Calculated properties

formula, space group, functional, shortest Ga nearest-neighbor distance [Å]
AlGaN₂, No. 6, DFT (PBE), 1.954